Simulation summary

With optB88-vdW//rev-vdW-DF2, we obtain for Ru(CH2CHCHCH2)(CO)3 on Ru(0001) with 7.5 preadsorbed NH per nm² (1.59 nm² surface supercell) (remark: the same calculation in rev-vdW-DF2 missed its lab check on clean surfaces; a ligand is bound by another atom than usual; the layer has a lower arrangement that the search missed; it binds differently on the clean surface) an E_ads − E_ads(clean surface), positive if weaker of 1.32 eV.